Calculated properties

B2 cobalt monosilicide | PBEsol | density of states within about 0.2 eV of the Fermi level: 0.896 states/eV per atom | mean Fermi velocity: 2.575 10⁵ m/s | spin polarisation near the Fermi level: -54.35 % | largest spin moment on one atom: 0.482 μB
1T-palladium diselenide, ε_[0001] = +2%, uniaxial | OFR2 | density of states within about 0.2 eV of the Fermi level: 0.403 states/eV per atom | mean Fermi velocity: 5.103 10⁵ m/s | energy relative to the unstrained cell: 0.848 meV/atom | uniaxial stress, positive in tension: 0.855 GPa
Zn3Cu in I4/mmm | r²SCAN+SOC | density of states within about 0.2 eV of the Fermi level: 0.213 states/eV per atom | mean Fermi velocity: 11.94 10⁵ m/s
Nb3Ru2Mo in Amm2 | r²SCAN+D3(BJ) | density of states within about 0.2 eV of the Fermi level: 0.765 states/eV per atom
Sc2Co3Pt in R-3m | PBEsol | density of states within about 0.2 eV of the Fermi level: 0.868 states/eV per atom | spin polarisation near the Fermi level: -34.17 % | shear modulus (Hill average): 72.49 GPa | Young's modulus (Hill average): 190.0 GPa | elastic constant C11: 273.1 GPa | elastic constant C12: 139.9 GPa
trigonal HfZr2TaN4 in P3m1 | r²SCAN+SOC | density of states within about 0.2 eV of the Fermi level: 0.342 states/eV per atom
hexagonal GdNiAs in P6_3/mmc | r²SCAN | density of states within about 0.2 eV of the Fermi level: 0.353 states/eV per atom | spin polarisation near the Fermi level: 42.67 % | shear modulus (Hill average): 52.74 GPa | Young's modulus (Hill average): 137.0 GPa | elastic constant C11: 211.4 GPa | elastic constant C12: 105.2 GPa
tetragonal Ti4V in I4/m | r²SCAN | density of states within about 0.2 eV of the Fermi level: 1.871 states/eV per atom
orthorhombic Cd4SeTe3 in Cmmm | r²SCAN+SOC | density of states within about 0.2 eV of the Fermi level: 0.349 states/eV per atom
monoclinic Nb5Ga in P2/m, ε_[100] = +1.5%, uniaxial | r²SCAN | density of states within about 0.2 eV of the Fermi level: 0.830 states/eV per atom
tetragonal TaCrN in P4/nmm, in the unit cell of ZrCrN | HISS | density of states within about 0.2 eV of the Fermi level: 0.312 states/eV per atom
MnP-type palladium monosilicide, under biaxial strain of -3.6% in the (100) plane | r²SCAN | density of states within about 0.2 eV of the Fermi level: 0.251 states/eV per atom | energy relative to the unstrained cell: 29.45 meV/atom | mean in-plane stress, positive in tension: -9.051 GPa
beta-tungsten diphosphide, under biaxial strain of -1% in the (001) plane | MS-B86bl | density of states within about 0.2 eV of the Fermi level: 0.167 states/eV per atom | energy relative to the unstrained cell: 3.985 meV/atom | mean in-plane stress, positive in tension: -4.354 GPa
rhombohedral MoRu4Co in R3 | r²SCAN+rVV10 | density of states within about 0.2 eV of the Fermi level: 1.160 states/eV per atom
orthorhombic Zr2W2C3 in Imm2, in the unit cell of Ti2W2C3 | vdW-DF2 | density of states within about 0.2 eV of the Fermi level: 0.379 states/eV per atom
monoclinic WTlOBr4 in C2/m, under biaxial strain of +1.6% in the (100) plane | LDA | density of states within about 0.2 eV of the Fermi level: 0.867 states/eV per atom
rhombohedral YZrN2 in R-3m | PBEsol | density of states within about 0.2 eV of the Fermi level: 0.233 states/eV per atom | mean Fermi velocity: 8.376 10⁵ m/s | shear modulus (Hill average): 158.1 GPa | Young's modulus (Hill average): 382.6 GPa | elastic constant C11: 422.7 GPa | elastic constant C12: 108.0 GPa
tetragonal Pt4Pd3Si in I4/mmm, [110], [001] shear strain component = +2.25% | r²SCAN | density of states within about 0.2 eV of the Fermi level: 0.953 states/eV per atom | energy relative to the unstrained cell: 1.803 meV/atom | shear stress: 1.773 GPa
trigonal CoCuSn2 in P-3m1 | HSE03+SOC | density of states within about 0.2 eV of the Fermi level: 0.473 states/eV per atom | mean Fermi velocity: 7.577 10⁵ m/s
tetragonal TaNi in P4/mmm, in the unit cell of TaPd | AM05 | density of states within about 0.2 eV of the Fermi level: 0.983 states/eV per atom | mean Fermi velocity: 4.130 10⁵ m/s | largest spin moment on one atom: 0.000 μB
tetragonal SrNiZnAl2 in I4mm, in the unit cell of SrPtZnAl2 | HSE06 | density of states within about 0.2 eV of the Fermi level: 0.479 states/eV per atom
tetragonal tantalum(II) oxide in P4/nmm | HSE06 | density of states within about 0.2 eV of the Fermi level: 0.486 states/eV per atom | mean Fermi velocity: 5.369 10⁵ m/s
cubic ScCdNi4 in F-43m, in the unit cell of ScMnNi4 | HSE03 | density of states within about 0.2 eV of the Fermi level: 0.443 states/eV per atom
cubic BaFeO3 in Pm-3m, under biaxial strain of -1.2% in the (111) plane | LAK | density of states within about 0.2 eV of the Fermi level: 0.152 states/eV per atom | spin polarisation near the Fermi level: 61.73 % | largest spin moment on one atom: 3.594 μB | energy relative to the unstrained cell: 4.575 meV/atom | mean in-plane stress, positive in tension: -4.374 GPa
cubic Fe3Zn in Pm-3m | MS-B86bl | density of states within about 0.2 eV of the Fermi level: 0.642 states/eV per atom | mean Fermi velocity: 3.178 10⁵ m/s | spin polarisation near the Fermi level: -55.00 % | largest spin moment on one atom: 2.584 μB
tetragonal CdZr2Al in P4/mmm | PBEsol | density of states within about 0.2 eV of the Fermi level: 0.702 states/eV per atom | mean Fermi velocity: 3.626 10⁵ m/s | shear modulus (Hill average): 48.44 GPa | Young's modulus (Hill average): 125.5 GPa | elastic constant C11: 147.4 GPa | elastic constant C12: 86.90 GPa
trigonal Hf3VC2Si2 in P3m1 | HISS | density of states within about 0.2 eV of the Fermi level: 0.208 states/eV per atom | spin polarisation near the Fermi level: -28.08 % | largest spin moment on one atom: 1.377 μB
tetragonal TiNbWAl in P4mm, at 7.5 GPa | r²SCAN | density of states within about 0.2 eV of the Fermi level: 0.514 states/eV per atom | mean Fermi velocity: 2.914 10⁵ m/s
cubic ZrNiCuAl in F-43m | SCAN | density of states within about 0.2 eV of the Fermi level: 0.419 states/eV per atom | mean Fermi velocity: 4.021 10⁵ m/s
tetragonal Ta2MoNi in P4/mmm | r²SCAN | density of states within about 0.2 eV of the Fermi level: 0.866 states/eV per atom | mean Fermi velocity: 3.411 10⁵ m/s
hexagonal Nb3N in P-6m2, in the unit cell of Re3N | rVV10 | density of states within about 0.2 eV of the Fermi level: 0.761 states/eV per atom | mean Fermi velocity: 3.855 10⁵ m/s
monoclinic Y4GaPS2 in P2/m | r²SCAN | density of states within about 0.2 eV of the Fermi level: 0.225 states/eV per atom